Simulation summary

Formula & Space group & System & Method & Computed E_gap [eV] \\
\hline
Y3Al3In2N8 & P2/m, no. 10 & - & PBEsol & 1.9 \\
Mo2TiSiC4 & P3m1, no. 156 & - & HSE06 & 0.0 \\
Zn8S5Se2Te & P3m1, no. 156 & - & AM05 & 0.2 \\
Ba2SO & Pmma & - & N12 & 1.5 \\
CaAg2S2 & P-3m1, no. 164 & at 20 GPa & WC+SOC & 1.0 \\
AuSnBi & C2, no. 5 & - & HSE03 & 0.0 \\
D019 WCo3 & P63/mmc & - & PBEsol & 0.0 \\
gallium orthovanadate & C2/m, no. 12 & - & r2SCAN & 2.5 \\